Simulation summary

Within DFT (r2SCAN), a neutral Sc-on-In antisite (Sc_In) (site 3 of 3) in ordered Sc0.625In0.375N (space group #65) (32-atom cell) is found to have a mean outward shift of the defect site's first shell of neighbours of -0.048 Å and a largest shift of a host atom of 0.079 Å.

A neutral Cr-on-Ti antisite (Cr_Ti) in hafnium titanium chromium nitride (Hf2TiCrN4) (space group #119) (32-atom cell) was studied in DFT (r2SCAN) (remark: doubtful), where its mean outward shift of the defect site's first shell of neighbours equals -0.035 Å and its largest shift of a host atom equals 0.043 Å.

Within DFT (r2SCAN), a neutral C vacancy (next to 1 Mo, 3 Ta and 2 V) in Ta4VMoC4 (space group P-1) (30-atom cell) is found to have a mean outward shift of the defect site's first shell of neighbours of 0.039 Å and a largest shift of a host atom of 0.109 Å.

Within hybrid DFT (HSE06), a neutral S monovacancy (V_S) (site 3 of 4) in Zn6S4SeTe (space group #8) (36-atom cell) is found to have a mean outward shift of the defect site's first shell of neighbours of -0.171 Å and a largest shift of a host atom of 0.772 Å.

A neutral S vacancy (site 3 of 3) in Mo2S3Te (space group P2/m) (24-atom cell) was studied in r2SCAN+D3(BJ), where its mean outward shift of the defect site's first shell of neighbours equals -0.027 Å and its largest shift of a host atom equals 0.113 Å.

A neutral Pd-on-Au antisite (Pd_Au) in palladium gold oxide (PdAuO2) (space group #194) (32-atom cell) was studied in DFT (r2SCAN), where its mean outward shift of the defect site's first shell of neighbours equals -0.024 Å and its largest shift of a host atom equals 0.024 Å.

A neutral Ni monovacancy (V_Ni) (next to 2 Fe, 2 Mn, 4 Ni and 4 Pd) in Mn-Fe-Pd-Ni compound Mn2FePd3Ni6 (space group #38) (24-atom cell) was studied in DFT (r2SCAN), where its mean outward shift of the defect site's first shell of neighbours equals -0.007 Å and its largest shift of a host atom equals 0.064 Å.

A neutral Cd monovacancy (V_Cd) (site 2 of 4) in magnesium cadmium mercury sulfide (MgCd4Hg3S8) (space group #156) (48-atom cell) was studied in DFT (r2SCAN), where its mean outward shift of the defect site's first shell of neighbours equals -0.109 Å and its largest shift of a host atom equals 0.191 Å.

A neutral Ti-on-Al antisite (Ti_Al) (site 1 of 3) in Ti-Ta-Al compound Ti4TaAl5 (space group #10) (30-atom cell) was studied in DFT (r2SCAN), where its mean outward shift of the defect site's first shell of neighbours equals -0.014 Å and its largest shift of a host atom equals 0.062 Å.

A neutral O monovacancy (V_O) (site 2 of 3) in barium manganese cobalt oxide (Ba3Mn2CoO9) (space group #160) (30-atom cell) was studied in DFT (r2SCAN), where its mean outward shift of the defect site's first shell of neighbours equals 0.086 Å and its largest shift of a host atom equals 0.217 Å.

Within DFT (r2SCAN), a neutral Au monovacancy (V_Au) (site 2 of 5) in Sr-Au-Zn compound Sr2Au7Zn (space group #115) (30-atom cell) is found to have a mean outward shift of the defect site's first shell of neighbours of -0.033 Å and a largest shift of a host atom of 0.110 Å.

A neutral Bi-on-Te antisite in LaBiTe (space group Pnma) (24-atom cell) was studied in DFT (r2SCAN), where its mean outward shift of the defect site's first shell of neighbours equals -0.009 Å and its largest shift of a host atom equals 0.105 Å.

A neutral Ni vacancy in LiNi2P2 (space group I4/mmm) (25-atom cell) was studied in DFT (r2SCAN), where its mean outward shift of the defect site's first shell of neighbours equals -0.036 Å and its largest shift of a host atom equals 0.071 Å.

A neutral Zn monovacancy (V_Zn) (next to 4 Se) in ordered ZnSe0.75Te0.25 (space group #38) (32-atom cell) was studied in DFT (r2SCAN), where its mean outward shift of the defect site's first shell of neighbours equals -0.042 Å and its largest shift of a host atom equals 0.145 Å.

A neutral Zn-on-La antisite (Zn_La) in lanthanum zinc gallium germanide (La2Zn3GaGe4) (space group #115) (30-atom cell) was studied in DFT (r2SCAN), where its mean outward shift of the defect site's first shell of neighbours equals -0.051 Å and its largest shift of a host atom equals 0.369 Å.

Within DFT (r2SCAN), a neutral Cd-on-Sn antisite (Cd_Sn) (site 2 of 2) in cadmium tin selenide (CdSn3Se4) (space group #166) (32-atom cell) is found to have a mean outward shift of the defect site's first shell of neighbours of -0.091 Å and a largest shift of a host atom of 0.091 Å.

A neutral Sb monovacancy (V_Sb) (site 1 of 2) in ordered AlP0.625Sb0.375 (space group #38) (32-atom cell) was studied in DFT (r2SCAN), where its mean outward shift of the defect site's first shell of neighbours equals -0.290 Å and its largest shift of a host atom equals 0.667 Å.

Within DFT (r2SCAN), a neutral Ti-on-Mo antisite (Ti_Mo) (next to 8 Mo) in Ti-V-Mo compound Ti2VMo5 (space group #139) (32-atom cell) is found to have a mean outward shift of the defect site's first shell of neighbours of 0.033 Å and a largest shift of a host atom of 0.035 Å.

Within DFT (r2SCAN), a neutral Fe-on-Nb antisite (Fe_Nb) in niobium iron boride (Nb2FeB2) (space group #127) (30-atom cell) is found to have a mean outward shift of the defect site's first shell of neighbours of -0.037 Å and a largest shift of a host atom of 0.060 Å.

Within DFT (r2SCAN), a neutral Cu vacancy (10-fold site) in MgCuAs (space group P3m1) (54-atom cell) is found to have a mean outward shift of the defect site's first shell of neighbours of -0.041 Å and a largest shift of a host atom of 0.208 Å.

Within DFT (r2SCAN), a neutral N monovacancy (V_N) (next to 3 Sc and 3 Zr) in scandium zirconium tin nitride (Sc3ZrSn2N2) (space group #156) (32-atom cell) is found to have a mean outward shift of the defect site's first shell of neighbours of 0.080 Å and a largest shift of a host atom of 0.088 Å.

Within DFT (r2SCAN), a neutral Rh monovacancy (V_Rh) in Y-Rh-Ni-Ga compound YRh4NiGa2 (space group #123) (32-atom cell) is found to have a mean outward shift of the defect site's first shell of neighbours of -0.021 Å and a largest shift of a host atom of 0.169 Å.

Within DFT (r2SCAN), a neutral Pd monovacancy (V_Pd) in Ti-Pt-Pd compound TiPtPd (space group #62) (24-atom cell) is found to have a mean outward shift of the defect site's first shell of neighbours of -0.045 Å and a largest shift of a host atom of 0.119 Å.

A neutral Ag-on-Rh antisite (Ag_Rh) in Mg-Rh-Ag compound Mg4Rh2Ag3 (space group #164) (36-atom cell) was studied in DFT (r2SCAN), where its mean outward shift of the defect site's first shell of neighbours equals 0.042 Å and its largest shift of a host atom equals 0.110 Å.